{"compound": "amorphous InGaZnO4 with a low mass density of 5.53 g cm⁻³", "system": "O atom (bonded to 3 In and 1 Zn; 3.28 Å from the defect) at an O vacancy (charge +2; the missing O was bonded to 2 Ga and 3 Zn; nearest metals Zn at 2.1 Å, Ga at 2.2 Å, Zn at 2.4 Å, Zn at 2.4 Å and Ga at 2.8 Å)", "method": "HSE06 on r²SCAN geometries", "remark": "such values missed their lab check; a learned potential made the glass; includes a lasting rearrangement of the glass", "quadrupole coupling C_Q of ¹⁷O [MHz]": 1.62}
{"compound": "a single Cu adatom on Ru(0001) with Cu in a quarter of its top layer", "method": "RPBE", "remark": "the same calculation in r2SCAN+rVV10 missed its lab check on metal adatoms; the added element's arrangement is assumed", "adsorption energy from the free atom (negative if bound) [eV]": -2.735}